DFT results

compound; symmetry; functional; number of electrons in occupied 3d states per Ti atom; E_F-referenced center of mass of the occupied Ti 3d partial DOS [eV]; number of electrons in occupied 4s states per Ge atom; E_F-referenced center of mass of the occupied Ge 4s partial DOS [eV]; number of electrons in occupied 4p states per Ge atom; number of electrons in occupied 4p states per Se atom
TiGeSe; P4/nmm; DFT (r2SCAN); 2.9; -2.58; 1.3; -9.22; 2.8; 4.5